{"compound": "Al4GaO16Sc5Zn", "space_group": "C2/m", "method": "DFT (r2SCAN)", "magnetic moment per atom [μ_B/atom]": 0.00}
{"compound": "AgBi11O28Ta4(001) surface", "space_group": "P1", "method": "DFT (r2SCAN)", "specific surface energy [J m-2]": 0.64}
{"compound": "Co12Ir23Zn13(0001) surface", "space_group": "P3m1", "system": "slab: large", "method": "DFT (r2SCAN)", "adsorption energy E_ads of N at the r2SCAN level [eV]": -1.06, "adsorption energy E_ads of O at the r2SCAN level [eV]": -0.21, "difference in adsorption energies (N minus O) at the r²SCAN level [eV]": -0.84}
{"compound": "Nd7O4Se8V", "space_group": "Pbam", "method": "DFT (r2SCAN)", "formation energy from the elements [eV per atom]": -2.62}